Computed values

PBEsol+D3(BJ) gives a neutral hydrogen interstitial in rocksalt strontium sulfide (S-rich limit, 32-atom supercell) (remark: doubtful: it includes the strain energy of another functional's geometry) a formation energy of 1.68 eV.

rVV10 predicts that a neutral Se vacancy (next to 2 Mo and 1 Sn) in SnMoSe4 [Cm] (36-atom cell) has a DOS within ~0.4 eV of EF of 0.487 states/eV per atom.